{"compound": "CoPdSn2", "space_group": "P-3m1", "method": "r2SCAN meta-GGA", "resistivity ρ at 300 K [uOhm cm]": 11.3}